Calculations on the (110) surface plane of Nb2Ta2Ti (space group C2/m) (4.3-Å-thick slab) with HISS (remark: doubtful: it includes the strain energy of another functional's geometry) yield an E_surf of 2.73 J/m².
With DFT-PBEsol, we obtain for a film, in (001) orientation, of Cu4Pt (t ≈ 7 Å, outermost Cu atoms replaced with Fe) a magnetization M of 1.27 μ_B/atom.
With rVV10, we obtain for Sb substituting for Ta in TaWS3Se (space group Cm) (25% Sb) a density of electronic states g(E) within roughly 0.4 eV on either side of the Fermi level of 0.323 states/eV per atom.
With DFT-r2SCAN, we obtain for stannite SnCdCu2Te4 a cell parameter a of 6.260 Å and a cell length c of 12.36 Å. When SnCdCu2Te4 (I-42m) is measured, a = 6.198, c = 12.256 Å (tetragonal).
Calculations on a (100) film of CaRuSn (about 9 Å thick (on the ordered crystal's own axes), with Y for the outermost Ca) with DFT-PBEsol yield a workfunction of 3.90 eV.
With SOGGA, we obtain for W substituting for Zr (site 3 of 5) in ScZr12Zn3 (space group P4/mmm) (1 in 24) a density of electronic states g(E) within roughly 0.4 eV on either side of the Fermi level of 1.109 states/eV per atom.
Calculations on the (100) surface plane of AgBGeO4 (space group I-4) (12.1-Å-thick slab) with HLE17 yield a CBM depth below vacuum of 4.28 eV.
With PET-OMat-S (machine-learned potential), we obtain for a neutral vacant Ge site in SnYb2Ge2 (space group P4/mbm) (30-atom supercell, elemental reference states) an E_form of 1.12 eV.
Calculations on Ca-site Sc in ordered Ba0.5Sr0.25Ca0.25 (space group F-43m) (1 out of 8) with DFT-PBEsol yield a substitution energy of 1.06 eV.
With r2SCAN+D3(BJ)-ATM, we obtain for ZrHf4CN4 (space group I4mm) (remark: doubtful) a density of electronic states g(E) within roughly 0.4 eV on either side of the Fermi level of 0.253 states/eV per atom.
Calculations on a film, in (110) orientation, of CoRh (~9 Å slab cut parallel to the {100} planes of the cubic parent structure) with DFT-HSE06 yield a magnetization M of 1.62 μ_B/atom.
With DFT-PBEsol, we obtain for Sb-site Sn (site 3 of 3) in ordered AlAs0.625Sb0.375 (space group P1) (1 out of 6) (remark: doubtful) a substitution energy of 1.06 eV.